Simulation summary

With r2SCAN, we obtain for a Ga atom (bonded to 4 O; 3.42 Å from the defect) at an O vacancy holding two H (charge 0; as two H on metals; the missing O was bonded to 2 In and 1 Ga; nearest metals Ga at 1.9 Å, Ga at 2.7 Å, In at 2.9 Å, Ga at 3.2 Å and In at 3.3 Å) in amorphous In-Ga oxide (In:Ga = 1:2) (remark: not checked against measurements; a learned potential made the glass; with the core hole its sign may differ) an initial-state contribution to the Ga 1s binding energy shift from the average over Ga atoms in the defect-free film of -0.82 eV and an initial-state contribution to the Ga 1s binding energy shift, referenced to the same atom with no defect present of -0.23 eV.

With optB88-vdW//rev-vdW-DF2, we obtain for CO* on CsCl-structured RuSi(110), Ru/Si-terminated, precovered with 12.3 O nm⁻² (cell cross-section 0.97 nm^2) (remark: the same calculation in rev-vdW-DF2 missed its lab check on clean surfaces; the surface itself rearranges; the layer rearranges into a lower form than its reference; the search may have missed a lower arrangement of the layer; may include a further rebuilding of the surface) an adsorption energy (negative values indicate binding) of -0.93 eV and an adsorption energy penalty vs. the clean surface (positive = weaker binding) of 0.78 eV.

With HSE06 on r2SCAN geometries, we obtain for an O atom (bonded to 3 In; 3.36 Å from the defect) at an O vacancy with one H 3.6 Å away (charge -1; as H on metal; the missing O was bonded to 3 In and 1 Zn; the metals nearest to the vacant site are In at 1.7 Å, In at 2.0 Å, In at 2.3 Å, In at 3.5 Å and In at 3.9 Å) in amorphous In-Ga-Zn oxide (In:Ga:Zn = 10:1:1) (remark: such values missed their lab check; a learned potential made the glass; it may ionize in a larger cell; metals trap two of the electrons, and in HSE06 such forms are almost never as stable as charge +1) a NQCC C_Q for ¹⁷O of 6.16 MHz.

Calculations on solid C2F6Te2 (SMILES FC(F)(F)[Te][Te]C(F)(F)F) (molecular crystal, SG P21/c, 4 f.u./primitive cell) with rev-vdW-DF2 (remark: this method missed its lab check on differences between like compounds; probably too high, as the crystal has no thermal expansion or disorder) yield a subl. entropy (298 K, 1 bar) of 202 J/(mol K).

Calculations on interstitial H in amorphous In-Si-Zn oxide (In:Si:Zn = 3:1:2) (145-atom sample no. 3) with HSE06 (relaxed in HSE06) (remark: a learned potential made the glass; the activation energy is too high, to judge by measurements on In-Ga-Zn oxides) yield an activation energy for long-range migration out of the deepest trap site, charge +1 of 1.11 eV.

Calculations on LiNbO3 (R3c) (LiNbO3-type structure, in compression along [0001], other stresses relaxed) with r2SCAN (remark: past the first instability in r2SCAN) yield a d(Nb–O) of the most stretched bond at compressive strain εc = 16% of 2.069 Å.

With RPBE//r2SCAN+rVV10, we obtain for the reaction O-H* + Al2Me6 → O-Al2Me5* + CH4 (first ligand exchange) on hydroxylated α-Al2O3(0001) surface bearing 15.3 bridging OH per nm² (slab area 1.37 nm² per cell) (remark: not checked against measurements) an E_rxn (non-interacting reactants to non-interacting products) of -1.16 eV, a net energy change from isolated reactants to isolated products at the most favorable site examined of -0.57 eV, a net energy change for adsorption plus surface reaction, starting from separated reactants and excluding product desorption of -1.04 eV and a volatile by-product desorption energy of -0.12 eV.

Calculations on a platinum atom occupying a silicon lattice site in rhodium monosilicide (RhSi) (No. 62) with r2SCAN (remark: not checked against measurements) yield a dissolution energy of Pt with elemental bulk Pt and Si as reference states of 3.05 eV.

With PBEsol + non-self-consistent spin-orbit coupling on rescaled r2SCAN geometries, we obtain for a free-standing (110) slab, 0.63 nm thick, of platinum dialuminide (PtAl2) (No. 225) (thickness of 3 atomic planes) a N(EF) of 0.532 states/(eV atom).

With rev-vdW-DF2, we obtain for SiHI2 adsorbed on Si-terminated tetragonal WSi2(112) precovered with 6.4 CH per nm² (cell cross-section 1.24 nm^2) (remark: the surface itself rearranges; the layer rearranges into a higher form than its reference, and a lower one may exist) a shortest bond from adsorbate Si to surface Si of 2.39 Å, a longest I–Si bond in the adsorbed species of 2.53 Å and an intra-adsorbate Si–H bond length of 1.50 Å.

With binary-encounter-Bethe (BEB) theory on G0W0 levels//ωB97X-D3(BJ), we obtain for gaseous Pd(OH)2 (name: dihydroxopalladium) (remark: not checked against measurements) a total electron impact ionisation cross-section at 70 eV of 10.2 Å², a total electron impact ionisation cross-section at 100 eV of 10.3 Å², a total electron impact ionisation cross-section at 200 eV of 8.77 Å², a total electron impact ionisation cross-section at 500 eV of 5.49 Å² and a total electron impact ionisation cross-section at 1000 eV of 3.41 Å².

Calculations on an individual manganese atom adsorbed on the (110) surface of tungsten under an equibiaxial compressive strain of 3% with r2SCAN+rVV10 yield a shortest interatomic distance to W at the equilibrium adsorption site (lowest in energy) of 2.60 Å, an adsorption height at the most stable site, measured from the clean surface's topmost atom of 2.09 Å, a QTAIM (Bader) charge at the minimum-energy site of 0.34 e and a magnitude of the adatom's Hirshfeld magnetic moment (spin only) at the lowest-energy site of 4.26 Bohr magnetons.

With r2SCAN+rVV10//rev-vdW-DF2, we obtain for the reaction HI* → H* + I* on Al-terminated D023-ZrAl3(110) (remark: not checked against measurements) a ΔrE for separately adsorbed species of -2.04 eV.

Calculations on the etch step (*Si)(*SiF)SiF2 + F2(g) → (*SiF)SiF3 + *SiF (F2 breaking the Si-Si back bond; once the site has reacted with 1 F2) on Si(110) surface with each topmost Si atom bonded to one F atom (supercell cross-section 1.25 nm²) with RPBE//r2SCAN+rVV10 (remark: not checked against measurements) yield an E(product) − E(separated reactants) of -7.98 eV.

With r2SCAN molecular dynamics, we obtain for one impact of a neutral 50 eV Ar atom on bare TiN(100) (incident at 75° from the normal, on a line that passes 1.24 Å from N at the top and 1.97 Å from Ti 0.2 Å below the top, slab at 0 K, depths below the host's highest atom, negative above it) (remark: one trajectory, not a mean) a kinetic energy of the substrate at t = 25.9 fs of 0.00 eV, a kinetic energy of the substrate at t = 30.1 fs of 0.00 eV, a kinetic energy of the substrate at t = 59.6 fs of 0.49 eV, a kinetic energy of the substrate at t = 70 fs of 1.12 eV, a kinetic energy of the substrate at t = 86 fs of 1.99 eV and a kinetic energy of the substrate at t = 121.9 fs of 2.53 eV.

With transition-state theory on r2SCAN+rVV10, we obtain for the etch step (*N)2(*NH)Ge(NH2) + HF(g) + H2O(g) → (*N)2(*NH)GeF + H2O(g) + NH3(g) (HF replacing NH2, with H2O as the proton's relay; Ge in place of the reacting Si atom) on β-Si3N4(0001) with 6.0 × 10¹⁴ NH2/cm² and 6.0 × 10¹⁴ NH/cm² (supercell cross-section 1.50 nm²) (remark: this method missed its lab check on barriers) a common logarithm of the rate coefficient in s⁻¹ for crossing the barrier from the adsorbed state at 25 °C of -4.4, a common logarithm of the rate coefficient in s⁻¹ for crossing the barrier from the adsorbed state at 250 °C of 3.0 and a common logarithm of the rate coefficient in s⁻¹ for crossing the barrier from the adsorbed state at 600 °C of 6.9.

Calculations on an O atom (bonded to 3 In; 3.34 Å from the defect) at an O vacancy holding one H (charge +1; as H on metal; the missing O was bonded to 2 In and 1 Ga; nearest metals Ga at 2.0 Å, In at 2.1 Å, In at 2.2 Å, In at 3.4 Å and In at 3.6 Å) in amorphous indium-gallium oxide (2:1 In:Ga) with r2SCAN (remark: such values missed their lab check; a learned potential made the glass; includes a lasting rearrangement of the glass) yield a NQCC C_Q for ¹⁷O of 4.28 MHz and a quadrupolar asymmetry of 0.70.

With r2SCAN on HSE06 geometries, we obtain for the silicon–tungsten complex (Si_Hf–W_Hf) in m-hafnium dioxide (charge 0, spin 1, about C1 symmetry, nucleus: Si with 4 O at 1.65 to 1.72 Å, part of the defect, 3.65 Å from the atom with the most spin) (remark: the isotropic part lacks core polarization) a Si-29 contact hyperfine constant of -12.1 MHz and an axial component b of the ²⁹Si hyperfine tensor (A∥ = a + 2b) of -0.60 MHz.

Calculations on the reaction HF* → F* + H* on Al-terminated Al3Ta(110) precovered with 17.2 F per nm² (1.4 nm² cell) with RPBE//rev-vdW-DF2 (remark: the surface itself rearranges; the layer rearranges into a lower form than its reference; the layer has a lower arrangement that the search missed; counts from the reactant's rearranged layer; the top may be too high, as its layer is in a higher form than the reactant's; may include a further rebuilding of the surface; the layer is metastable) yield an activation barrier relative to the adsorbed reactant of 1.72 eV and an Ea,rev (from separately adsorbed products) of 2.42 eV.

With HSE06 on r2SCAN geometries, we obtain for an H atom (of a hydroxyl; nearest O at 0.972 and 2.47 Å; its O has Zn at 2.02 Å (which has 4 O), In at 2.12 Å (5 O), In at 2.37 Å (6 O); H at 1.73 Å) at two interstitial H from a split H2 (charge 0; as one H on metal and a hydroxyl; the metals nearest to either H are Zn at 1.7 Å, Zn at 1.8 Å, In at 2.7 Å, Zn at 2.7 Å and Zn at 2.7 Å) in amorphous indium gallium zinc oxide with an atomic ratio of In:Ga:Zn = 5:1:6 (remark: such values missed their lab check, which had only other elements; a learned potential made the glass) an electric quadrupole coupling constant C_Q of the ²H nucleus of 0.281 MHz and a quadrupolar asymmetry of 0.01.

With HSE06, we obtain for a Hf atom (bonded to 5 O at 1.91 to 2.21 Å and 1 H at 2.35 Å; bonded to the added H; 2.9 Å into the amorphous Hf0.5Zr0.5O2 from the SiO2/Hf0.5Zr0.5O2 interface nearest the channel's lower face) at interstitial H (charge -1; 4.7 Å into the amorphous Hf0.5Zr0.5O2 from the SiO2/Hf0.5Zr0.5O2 interface nearest the channel's lower face) in a stack of Hf0.5Zr0.5O2/SiO2/(001) Si heterostructure (remark: one small model of the interface) a ground-state intrinsic atomic orbital (IAO) charge on the hafnium atom of 1.58 e.

With optB88-vdW on rev-vdW-DF2 geometries, we obtain for an ordered monolayer of the alcohol C18H38O (R-OH → RO* + ½ H2, R = octadecyl) on unmodified iridium (111) (remark: not checked against measurements; a thicker slab probably binds a little more strongly; a small difference, which magnifies errors) a reaction energy per additional molecule as coverage goes from 3.93 to 4.49 nm⁻² (negative if favourable) of -1.6 eV and a reaction energy per additional molecule as coverage goes from 4.49 to 5.24 nm⁻² (negative if favourable) of -1.3 eV.

With ωB97M-V//r2SCAN+rVV10, we obtain for the ligand transfer O* + BBr3 → O-BBr2* + Br*, which hands Br to a top Si atom (originally bonded to 4 O) on amorphous SiO2 with 1.4 free OH groups per square nanometre (1.45 nm^2 surface supercell) (remark: not checked against measurements; one patch of a glass that a learned potential made; the site is in a strained three-membered ring; the surface is metastable, as it has a lower form) a reactant adsorption energy before reaction (negative means binding) of -0.65 eV and an E(product) − E(separated reactants) of -2.01 eV.

With r2SCAN, we obtain for near-interfacial V_O in an amorphous Al2O3/SiO2 bilayer, both layers amorphous (6.1 Å into the amorphous SiO2 from interface 1, total charge 0, reaction: among the atoms of Si-Si + HF, a step that breaks F-H and forms Si-H and Si-F) (remark: one path at one site in one model; a more direct path may be much lower; may include a change elsewhere in the stack; the reactants have a lower arrangement; only H's modes are counted, with one too many at the saddle; not checked against measurements) a zero-point energy correction to the forward activation energy, with hydrogen of -0.053 eV, a forward-barrier shift from zero-point motion with deuterium of -0.038 eV, a ΔE_ZPE,rev (H) of -0.005 eV, a ΔZPE of the reverse barrier with deuterium of -0.003 eV, a zero-point energy correction to the reaction energy, with hydrogen of -0.049 eV and a ΔE_ZPE (reaction, D) of -0.034 eV.